DFT results

The reaction O-SiH(NMe2)2* + O3 → O-SiH(NMe2)(NMeCH2-OOOH)* (oxidant's insertion; following O-H* + SiH(NMe2)3 → O-SiH(NMe2)2* + HNMe2; the grafted Si is bonded to one O of the surface) on SiO<sub>2</sub>(101) surface (α-cristobalite) bearing 4.9 OH/nm² as single silanols (1.63 nm² cell) was studied in r2SCAN+rVV10 (remark: not checked against measurements), where its product energy referenced to the separated reactants equals -2.32 eV and its reaction energy at the most stable site found, from separated reactants to product equals -2.58 eV.